Simulation summary

r2SCAN run on Ba3IrO5 in Immm, No. 71 finished: atomic volume = 16.7 Å3/atom
r2SCAN run on CoAl31O48 in R3 finished: mass per unit volume = 4.06 g/cc, energy above the lowest-energy combination of other phases = 4 meV atom⁻¹, E_coh per atom = 6.40 eV per atom
HSE06 run on TlCuZrS3 in Cmcm, No. 63 finished: theoretical VBM–CBM gap = 1.55 eV
r2SCAN run on Pr3Ni6Ga2 in Im-3m, No. 229 (remark: 4f moments left out) finished: net magnetic moment μ = 0.04 μB per atom